Task: estimate the r2SCAN+rVV10 result for C18H34MnN4O14 (P-1).
Answer: mean Bader charge (N) -1.36 e, mean Bader charge (H) 0.35 e, mean Bader charge (Mn) 1.60 e, mean Bader charge (C) 0.55 e and mean Bader charge (O) -1.29 e

Task: estimate the DFT-r2SCAN result for orthorhombic Mo5MnRh6 (No. 65).
Answer: mean Bader charge (Mo) 0.68 e, mean Bader charge (Mn) 0.68 e and mean Bader charge (Rh) -0.68 e

Task: estimate the r2SCAN+U result for monoclinic Na2Tl2CoF6 (No. 12).
Answer: mean Bader charge (Na) 0.90 e, mean Bader charge (Tl) 0.83 e, mean Bader charge (Co) 1.52 e and mean Bader charge (F) -0.83 e

Q: What does r2SCAN+rVV10 give for cubic Bi2MnS4 (No. 227)?
A: The mean Bader charge (Bi) is 1.39 e, the mean Bader charge (Mn) is 1.26 e and the mean Bader charge (S) is -1.01 e.

Q: What does r2SCAN+rVV10 give for rhombohedral RbRu(NH3)6(ClO4)2Cl2 (No. 148)?
A: The mean Bader charge (Rb) is 0.91 e, the mean Bader charge (Ru) is 1.42 e, the mean Bader charge (O) is -1.07 e, the mean Bader charge (N) is -1.14 e, the mean Bader charge (H) is 0.44 e and the mean Bader charge (Cl) is 1.28 e.

Q: What does DFT-r2SCAN give for monoclinic Bi2WO6 (BWO) (No. 12)?
A: The mean Bader charge (Bi) is 2.03 e, the mean Bader charge (W) is 3.12 e and the mean Bader charge (O) is -1.19 e.

Q: What does r2SCAN+rVV10 give for monoclinic C6H14N8O10S (No. 15)?
A: The mean Bader charge (C) is 1.56 e, the mean Bader charge (H) is 0.59 e, the mean Bader charge (O) is -1.31 e, the mean Bader charge (N) is -1.08 e and the mean Bader charge (S) is 4.07 e.

Q: What does DFT-r2SCAN give for CaAg2InF8 (P2/m)?
A: The mean Bader charge (Ag) is 1.08 e, the mean Bader charge (Ca) is 1.71 e, the mean Bader charge (In) is 2.21 e and the mean Bader charge (F) is -0.76 e.